Computed values

Ta3Ge2 in P4/mbm
functional: DFT-r2SCAN
ρ_calc: 13.87 g cm⁻³
E_compound − E_competing phases: 77 meV per atom
E_coh per atom: 6.65 eV/atom
density of states at the Fermi level: 0.53 per eV per atom

In1 Sn1 Te1 in R-3m
functional: r²SCAN+rVV10
ρ_calc: 5.58 g cm⁻³
E_compound − E_competing phases: 16 meV per atom
E_coh per atom: 3.15 eV/atom

Ga1 In1 S4 Zn1 in I-4
functional: r²SCAN+rVV10
ρ_calc: 4.02 g cm⁻³
E_compound − E_competing phases: 14 meV per atom
E_coh per atom: 3.66 eV/atom

Ni1 O6 Sr1 Te1 in P312
functional: DFT-r2SCAN
ρ_calc: 5.17 g cm⁻³
E_compound − E_competing phases: -45 meV per atom
E_coh per atom: 4.51 eV/atom

Cu1 Ge1 In1 Se4 in I-4
functional: DFT-r2SCAN
ρ_calc: 5.23 g cm⁻³
E_compound − E_competing phases: -4 meV per atom
E_coh per atom: 3.36 eV/atom

Bi2 C1 Tb4 in I4/mmm
functional: DFT-r2SCAN
ρ_calc: 9.38 g cm⁻³
E_compound − E_competing phases: 1 meV per atom
density of states at the Fermi level: 0.71 per eV per atom

B3 Hf2 in R-3m
functional: r²SCAN+rVV10
ρ_calc: 11.63 g cm⁻³
E_compound − E_competing phases: 9 meV per atom
E_coh per atom: 7.43 eV/atom
density of states at the Fermi level: 0.15 per eV per atom

H1 O7 P2 Tl1 in P2₁/c
functional: r²SCAN+rVV10
ρ_calc: 4.53 g cm⁻³
E_compound − E_competing phases: -3 meV per atom
E_coh per atom: 4.75 eV/atom

GaZr4N3 in P63/mmc
functional: r²SCAN+rVV10
ρ_calc: 7.08 g cm⁻³
E_compound − E_competing phases: 36 meV per atom
E_coh per atom: 6.84 eV/atom
density of states at the Fermi level: 0.24 per eV per atom

Ba3 O9 Sc4 in R-3m
functional: DFT-r2SCAN
ρ_calc: 5.30 g cm⁻³
E_compound − E_competing phases: -14 meV per atom
E_coh per atom: 6.51 eV/atom

Ag1 Ca1 In4 in Cmcm
functional: revTPSS
ρ_calc: 6.99 g cm⁻³
density of states at the Fermi level: 0.30 per eV per atom

InP₃ (indium triphosphide) in R-3m
functional: r²SCAN+rVV10
ρ_calc: 4.30 g cm⁻³
E_compound − E_competing phases: 24 meV per atom
E_coh per atom: 3.47 eV/atom
density of states at the Fermi level: 0.10 per eV per atom